First-principles data

Within r2SCAN+rVV10, a surface Hf atom (bonded to 6 O, and to N of the adsorbate; 1.8 Å below the adsorbate-free surface's top heavy atom) beside intact adsorbed NH3 on hydroxyl-covered monoclinic HfO₂(-111) with OH densities of 2.3 nm⁻² (terminal) and 2.3 nm⁻² (bridging) (coverage 0.76 per nm²) is found to have a minimum bond distance r_min(Hf–O) of 2.07 Å, a maximum Hf–O bond length of 2.24 Å and a Hf–N bond length to the adsorbate of 2.35 Å.